SnGeSeTe, nanosheet, uniaxial strain εxx = +2%, x ∥ shortest lattice vector | HSE06@PBE | computed minimum direct band gap 1.157 eV